Computed values

With PBEsol, we obtain for the band of the antisymmetric Sn-H stretch of SnH3 bonded to Ge (2 modes per cell) at the reacting site after the step SnH4(g) → SnH3* + H* (at the two atoms of one dimer (bare Ge and bare Ge)) on H/Si(001)-(2×1) (fully covered apart from the reacting sites) (lateral cell size 2.4 nm²) (remark: not checked against measurements; the product may have lower forms; rough, from few k-points) an IR band intensity per simulation cell (sum over both field directions parallel to the surface) of 350 km/mol.